Computed values

| Crystal | Symmetry | Case | Method | Remark | Result |
|---|---|---|---|---|---|
| trigonal Zr3Ta2AlC2 | P3m1 | (11-20) facet, 6.3-Å-thick slab | HISS | doubtful: it includes the strain energy of another functional's geometry | surface energy γ 2.51 J/m^2 |
| cubic LaIrGe | P213 | (001) facet, 12.9-Å-thick slab | MS-PBEl | - | near-Fermi-level density of states (DOS, window half-width ≈ 0.2 eV) 0.546 states/eV per atom |
| Bi2Te3-type In2Te3 | R-3m | I_{Te} (6-fold site), 1-in-21 replacement | r²SCAN+D3(BJ) | - | average of the 6 shortest interatomic distances from the doping site 3.305 angstrom |
| tetragonal RhPtCu2 | P4/mmm | neutral V_{Pt}, 32-site supercell | r2SCAN | - | average outward movement of the atoms coordinating the defect site -0.043 angstrom; greatest distance moved by any host atom 0.065 angstrom |
| tetragonal MgHfZrZn | P4mm | (110) facet, 10.9-Å-thick slab | HISS+SOC | - | calculated energy gap 0.00 eV |
| monoclinic Sr6Si2SO | C2/m | - | r2SCAN | - | electron band mass 0.29 m0 |
| Sn2PtSe6 | P-31m | sheet, 4 layers | rVV10 | - | calculated Eg^dir 0.868 eV |
| orthorhombic CdHgSTe | I212121 | neutral V_{Hg}, 32-atom supercell, referenced to the pure elements | LDA | doubtful: it includes the strain energy of another functional's geometry | defect formation enthalpy ΔHf 2.29 eV |
| tetragonal Ir3PtAl4 | P4/mmm | - | r2SCAN | - | V/N 13.7 Å³/atom |
| monoclinic IrNiCu5 | Cm | - | r2SCAN | - | cell parameter a 8.498 angstrom; cell length b 2.546 angstrom; unit-cell edge length c 7.666 angstrom; mass per unit volume 11.43 g/cc; mean nearest-neighbour distance 2.498 angstrom; conventional unit cell angle β 95.25 ° |
| tetragonal SrCa2Au3 | P4/mmm | (110) facet, 10.3-Å-thick slab | PBEsol | - | near-Fermi-level density of states (DOS, window half-width ≈ 0.2 eV) 0.729 states/eV per atom |
| tetragonal LaRh2GaGe | I4mm | - | r²SCAN+SOC | - | near-Fermi-level density of states (DOS, window half-width ≈ 0.4 eV) 0.473 states/eV per atom |